DFT results

optB88-vdW predicts that Sc4Se3S [Pm-3m] (remark: doubtful: it includes the strain energy of another functional's geometry) has an enthalpy of mixing ΔH_mix from the Fm-3m end members ScS and ScSe of 23.51 meV atom⁻¹.